HISS run on Ta3W2 intermetallic (#139), neutral V_Ta (8-fold site), 25-site supercell finished: density of states within about 0.4 eV of the Fermi level = 0.732 states/eV per atom
DFT (r2SCAN) run on NbW3 intermetallic (#131) finished: density of states within about 0.4 eV of the Fermi level = 0.620 states/eV per atom
DFT (r2SCAN) run on Ra2CuPoO6 (#225), Se_Po, 1 out of 4 finished: density of states within about 0.4 eV of the Fermi level = 0.496 states/eV per atom
BEEF-vdW run on TaMo3S4Se4 (#6) finished: density of states within about 0.4 eV of the Fermi level = 0.313 states/eV per atom
DFT-PBEsol run on molybdenum tantalum arsenide MoTaAs3 (#12) finished: density of states within about 0.4 eV of the Fermi level = 0.447 states/eV per atom
r2SCAN+rVV10 run on MgLaCu2Al intermetallic (#119), Sr_La, 1 out of 5 finished: density of states within about 0.4 eV of the Fermi level = 0.671 states/eV per atom
rev-vdW-DF2 run on tungsten molybdenum rhenium sulfide W2MoReS8 (#44), Bi_W, 1 out of 4 finished: density of states within about 0.4 eV of the Fermi level = 0.400 states/eV per atom
DFT (r2SCAN) run on ZrAuGa intermetallic (#156) finished: density of states within about 0.4 eV of the Fermi level = 0.282 states/eV per atom
SOGGA run on LiIrSn4 intermetallic (#69), Ag_Li, 1 out of 4 finished: density of states within about 0.4 eV of the Fermi level = 0.264 states/eV per atom
r2SCAN+rVV10 run on LaPtNi2 intermetallic (#12), neutral V_Ni, 36-site supercell finished: density of states within about 0.4 eV of the Fermi level = 0.794 states/eV per atom
vdW-DF-cx run on platinum tantalum sulfide PtTa2S6 (#12), Se_S (site 2 of 3), 1 out of 18 finished: density of states within about 0.4 eV of the Fermi level = 0.133 states/eV per atom
DFT (LDA) run on TiSn3S5Se3 (#1), neutral V_S (site 5 of 5), 24-site supercell finished: density of states within about 0.4 eV of the Fermi level = 0.168 states/eV per atom